{"compound": "HfIr4Al3", "space_group": "P4/mmm", "method": "PBEsol", "formation energy [eV/atom]": -0.92}
{"compound": "AuAlS2", "space_group": "C2", "method": "LDA", "mean electron effective mass [m_e]": 0.31}
{"compound": "ordered MgGa1.5Al0.5O4", "space_group": "R3m, #160", "system": "-1.5% (0001) biaxial strain", "method": "PBEsol", "energy relative to the unstrained cell [meV/atom]": 5.568, "mean in-plane stress, positive in tension [GPa]": -5.990}
{"compound": "TaAu2", "space_group": "P6/mmm, #191", "method": "HSE06", "elastic Debye temperature [K]": 251.7}
{"compound": "ordered Cd0.2Zn0.8S0.2Te0.8", "space_group": "Imm2, #44", "method": "r2SCAN", "volume [Å³/atom]": 27.8}
{"compound": "MoRh2Cu", "space_group": "Pmmm, #47", "method": "mBEEF", "formation energy [eV/atom]": -0.14}
{"compound": "MgBr2", "space_group": "I-42d, #122", "method": "PBEsol", "lowest optical phonon at the zone centre (negative if imaginary) [cm⁻¹]": 37.77, "mean electronic relative permittivity": 2.863, "long-wavelength refractive index (mean over directions)": 1.692, "birefringence (extraordinary less ordinary index)": 0.014}
{"compound": "Ga3AlNSbAs2", "space_group": "Pm, #6", "method": "HSE06", "calculated band gap [eV]": 0.00}
{"compound": "RbK2CuSe2", "space_group": "I4/mmm, #139", "method": "HSE06", "calculated smallest direct gap [eV]": 2.613, "median energy of the optical transitions [eV]": 6.344}
{"compound": "CsKPbF6", "space_group": "P312, #149", "method": "r2SCAN", "calculated smallest direct gap [eV]": 4.642}
{"compound": "RbTlSe", "space_group": "R3m", "method": "r2SCAN", "volume [Å³/atom]": 37.6}
{"compound": "ZrIn2Ga", "space_group": "I4/mmm", "method": "HSEsol", "calculated band gap [eV]": 0.00}